Simulation summary

beta-silicon nitride in P63/m, No. 176, O_N center, charge -2, spin 1/2, on the N site with 3 Si at a mean 1.74 Å, about C1 symmetry, nucleus: N with 3 Si at 1.73 to 1.78 Å, 1.78 Å from the atom with the most spin / PBEsol on HSE06 geometries (remark: this charge is never the stable one) / isotropic ¹⁴N hyperfine coupling a 40.7 MHz / axial ¹⁴N hyperfine coupling b (A∥ = a + 2b) 1.90 MHz / quadrupole coupling eQVzz/h of ¹⁴N -2.02 MHz / net spin on the atom (in its Voronoi cell) 0.058 electrons